triclinic CuTaVO6 (P1, #1); r2SCAN (remark: not the ground state); electron band mass 2.45 mₑ
trigonal Ti2Ni3Si4(11-20) (P-3m1, #164), 7.6 Å film; r2SCAN; electron work function 4.47 eV
rhombohedral GaAl2B2As5 (R3m, #160); PBEsol; Debye temperature from elastic constants 419.4 K
tetragonal CoPt4Ni2Cu (P4mm, #99); r2SCAN; mean density of states in a window of roughly ±0.4 eV centred on E_F 0.878 states/eV per atom; degree of spin polarisation around E_F -52.95 %; maximum local spin moment 2.163 μ_B
monoclinic TaNb2MoS8 (Cm, #8), neutral Ta_Nb center (site 1 of 2), 24-atom cell, from the pure elements; r2SCAN+rVV10+SOC (remark: doubtful: it includes the strain energy of another functional's geometry); E_f 0.02 eV
monoclinic Sc3Au2Ga4(001) (C2/m, #12), 14.6 Å film; HSE12s; mean density of states in a window of roughly ±0.2 eV centred on E_F 0.343 states/eV per atom
cubic Co2AlSi(110) (Fm-3m, #225), 7.9 Å film; PBEsol; surface energy 1.78 J/m²
orthorhombic ordered AgSn0.5Ge0.5Te2 (Fmm2, #42), neutral Vac_Te center (site 1 of 2), 32-atom cell; PBEsol; mean density of states in a window of roughly ±0.4 eV centred on E_F 0.218 states/eV per atom